DFT results

## Mg2GaVO6 (R3, #146)
SevenNet-l3i5 (machine-learned potential) results
shear modulus (Hill average): 57.75 GPa
Young's modulus (Hill average): 153.5 GPa
elastic constant C11: 256.0 GPa
elastic constant C12: 133.5 GPa
elastic constant C13: 87.05 GPa
elastic constant C33: 228.0 GPa

## InGa3P2Sb2 (Cmm2), on the lattice of InAl3P2Sb2
DFT (PBEsol) results
shear modulus (Hill average): 33.14 GPa
Young's modulus (Hill average): 83.41 GPa
Poisson's ratio (Hill average): 0.259
longitudinal speed of sound in a polycrystal: 4.476 km/s
transverse speed of sound in a polycrystal: 2.554 km/s
elastic Debye temperature: 286.3 K

## Ga4NbO8 (C2/m, #12)
SevenNet-0 (machine-learned potential) results
shear modulus (Hill average): 51.88 GPa
Young's modulus (Hill average): 137.5 GPa
Poisson's ratio (Hill average): 0.325
longitudinal speed of sound in a polycrystal: 6.141 km/s
transverse speed of sound in a polycrystal: 3.127 km/s
elastic Debye temperature: 455.3 K

## Cd3Hg2ZnS6 (P3m1)
DFT (r2SCAN) results
shear modulus (Hill average): 17.12 GPa
Young's modulus (Hill average): 46.98 GPa
elastic constant C11: 82.04 GPa
elastic constant C12: 50.30 GPa
elastic constant C13: 46.12 GPa

## RuNi3 (Pm-3m, #221), with the lattice vectors of RuPd3
PET-OMat-S (machine-learned potential) results
shear modulus (Hill average): 34.23 GPa
Young's modulus (Hill average): 82.20 GPa
elastic constant C11: 80.67 GPa
elastic constant C12: 28.36 GPa
elastic constant C44: 40.97 GPa
Poisson's ratio (Hill average): 0.201

## Li5BiO5 (C2/m)
MACE-MPA-0 (machine-learned potential) results
shear modulus (Hill average): 50.83 GPa
Young's modulus (Hill average): 126.1 GPa
Poisson's ratio (Hill average): 0.240
longitudinal speed of sound in a polycrystal: 5.815 km/s
transverse speed of sound in a polycrystal: 3.399 km/s
elastic Debye temperature: 503.0 K

## Si5GeSn4 (R3m, #160)
PET-MAD-S 1.6 (machine-learned potential) results
shear modulus (Hill average): 33.61 GPa
Young's modulus (Hill average): 85.09 GPa
elastic constant C11: 111.0 GPa
elastic constant C12: 40.40 GPa
elastic constant C13: 31.16 GPa
elastic constant C33: 117.6 GPa

## TaAu2 (Immm, #71)
PET-OMat-S (machine-learned potential) results
shear modulus (Hill average): 50.17 GPa
Young's modulus (Hill average): 138.2 GPa
Poisson's ratio (Hill average): 0.377
longitudinal speed of sound in a polycrystal: 3.736 km/s
transverse speed of sound in a polycrystal: 1.659 km/s
elastic Debye temperature: 214.9 K

## PbCdSn2Te4 (P2/m)
PET-OMAD-S (machine-learned potential) results
shear modulus (Hill average): 19.36 GPa
Young's modulus (Hill average): 50.58 GPa
Poisson's ratio (Hill average): 0.306
longitudinal speed of sound in a polycrystal: 3.092 km/s
transverse speed of sound in a polycrystal: 1.635 km/s
elastic Debye temperature: 174.0 K

## Ca2Rh (I4/mmm, #139)
PET-OMat-S (machine-learned potential) results
shear modulus (Hill average): 14.50 GPa
Young's modulus (Hill average): 36.72 GPa
energy relative to the Fm-3m structure: -57.04 meV/atom
Poisson's ratio (Hill average): 0.267
longitudinal speed of sound in a polycrystal: 3.509 km/s
transverse speed of sound in a polycrystal: 1.980 km/s

## VAs (I41md)
GAM results
shear modulus (Hill average): 94.49 GPa
Young's modulus (Hill average): 233.3 GPa
elastic constant C11: 235.4 GPa
elastic constant C12: 150.4 GPa
elastic constant C13: 89.32 GPa
elastic constant C33: 206.6 GPa

## ZnScAlSeTe3 (P1)
MACE-MPA-0 (machine-learned potential) results
shear modulus (Hill average): 12.45 GPa
Young's modulus (Hill average): 32.32 GPa
Poisson's ratio (Hill average): 0.298
longitudinal speed of sound in a polycrystal: 3.118 km/s
transverse speed of sound in a polycrystal: 1.672 km/s
elastic Debye temperature: 175.2 K

## Ge4SnS2Se3 (R-3m, #166)
PET-OMat-S (machine-learned potential) results
shear modulus (Hill average): 30.78 GPa
Young's modulus (Hill average): 77.63 GPa
elastic constant C11: 91.87 GPa
elastic constant C12: 27.42 GPa
elastic constant C13: 42.24 GPa
elastic constant C33: 80.36 GPa

## Sr3As2 (Immm, #71)
PET-OMat-S (machine-learned potential) results
shear modulus (Hill average): 9.99 GPa
Young's modulus (Hill average): 26.34 GPa
energy relative to the P-3m1 structure: 72.13 meV/atom
Poisson's ratio (Hill average): 0.318
longitudinal speed of sound in a polycrystal: 3.341 km/s
transverse speed of sound in a polycrystal: 1.725 km/s

## Ta4Nb4Mo (I4/mmm, #139)
PET-OMat-S (machine-learned potential) results
shear modulus (Hill average): 20.37 GPa
Young's modulus (Hill average): 58.92 GPa
elastic constant C11: 248.8 GPa
elastic constant C12: 150.2 GPa
elastic constant C13: 150.6 GPa
elastic constant C33: 251.5 GPa

## Ba2Ca2AsBiS (I4mm, #107)
MACE-MPA-0+D3(BJ) (machine-learned potential) results
shear modulus (Hill average): 17.80 GPa
Young's modulus (Hill average): 45.83 GPa
elastic constant C11: 87.19 GPa
elastic constant C12: 14.98 GPa
elastic constant C13: 10.20 GPa
elastic constant C33: 78.83 GPa

## TaCo (Cmcm, #63)
MACE-MPA-0 (machine-learned potential) results
shear modulus (Hill average): 67.80 GPa
Young's modulus (Hill average): 185.2 GPa
Poisson's ratio (Hill average): 0.366
longitudinal speed of sound in a polycrystal: 4.789 km/s
transverse speed of sound in a polycrystal: 2.202 km/s
elastic Debye temperature: 304.7 K

## Al6NPAs4 (Pm, #6)
MACE-MPA-0 (machine-learned potential) results
shear modulus (Hill average): 33.97 GPa
Young's modulus (Hill average): 89.79 GPa
Poisson's ratio (Hill average): 0.322
longitudinal speed of sound in a polycrystal: 6.134 km/s
transverse speed of sound in a polycrystal: 3.145 km/s
elastic Debye temperature: 383.8 K

## Co4PtNi3 (C2/m, #12)
MACE-MPA-0 (machine-learned potential) results
shear modulus (Hill average): 100.1 GPa
Young's modulus (Hill average): 258.7 GPa
Poisson's ratio (Hill average): 0.292
longitudinal speed of sound in a polycrystal: 5.634 km/s
transverse speed of sound in a polycrystal: 3.051 km/s
elastic Debye temperature: 446.3 K

## LaF3 (P6_3/m, #176)
DFT (r2SCAN) results
shear modulus (Hill average): 22.46 GPa
Young's modulus (Hill average): 59.15 GPa
elastic constant C11: 62.97 GPa
elastic constant C12: 42.91 GPa
elastic constant C13: 37.15 GPa
experimental value: LaF3 (P-3c1): shear modulus = 46 GPa, Young's modulus = 120 GPa

## KNaPH (P3m1, #156)
PET-OMat-S (machine-learned potential) results
shear modulus (Hill average): 7.62 GPa
Young's modulus (Hill average): 19.70 GPa
elastic constant C11: 39.55 GPa
elastic constant C12: 17.44 GPa
elastic constant C13: 4.65 GPa
elastic constant C33: 21.65 GPa

## Na2MgZrSeS3 (Pm)
PET-MAD-S 1.6 (machine-learned potential) results
shear modulus (Hill average): 33.47 GPa
Young's modulus (Hill average): 82.18 GPa
Poisson's ratio (Hill average): 0.228
longitudinal speed of sound in a polycrystal: 5.324 km/s
transverse speed of sound in a polycrystal: 3.161 km/s
elastic Debye temperature: 378.6 K

## MgHfN2 (P3m1, #156)
DFT (PBEsol) results
shear modulus (Hill average): 66.70 GPa
Young's modulus (Hill average): 178.5 GPa
elastic constant C11: 357.3 GPa
elastic constant C12: 125.6 GPa
elastic constant C13: 79.51 GPa

## Ni4In3Sn3 (P3m1, #156)
PET-OMat-S (machine-learned potential) results
shear modulus (Hill average): 28.06 GPa
Young's modulus (Hill average): 75.97 GPa
elastic constant C11: 115.1 GPa
elastic constant C12: 78.30 GPa
elastic constant C13: 71.31 GPa
elastic constant C33: 109.3 GPa